Within DFT-r2SCAN, MnCuSb (space group F-43m) is found to have a cell volume per atom of 19 Å3/atom.

Within DFT-r2SCAN, Ra2BaMoO6 (space group I4/m, #87) is found to have a cell volume per atom of 17 Å3/atom.

Within HSEsol, RbCdSb (space group Pnma, #62) is found to have a cell volume per atom of 31 Å3/atom.

Within r2SCAN+rVV10, TlIrS2 (space group R-3m) is found to have a cell volume per atom of 20 Å3/atom.